Computed values

Q: What does r2SCAN with HSE06 band edges give for a Ni atom occupying a Zn lattice site in schafarzikite-type ZnSb2O4?
A: The full width at half maximum of the emission band at 300 K for electron capture at charge +1 is 0.65 eV.

Q: What does DFT-HSE06 give for Ge on B's site in beta-B2O3 (Cmc21)?
A: The charge-state transition level (1-/1+) referenced to the VBM is 4.91 eV and the charge-state transition level (1-/1+) under the CBM is 5.73 eV.

Q: What does DFT-HSE06 give for Ag2ZnP2O7(100) surface (#136) (terminated by AgO2 over AgP2O2, from the bulk band edges)?
A: The electron affinity is 4.0 eV.

Task: estimate the r2SCAN+U result for Ca2AlMoO6(001) surface (#14) (terminated by a half-occupied layer of Ca2O2 over 2 O).
Answer: outward displacement of the outermost Ca atoms relative to the slab centre -0.34 Å and outward displacement of the outermost O atoms relative to the slab centre -0.07 Å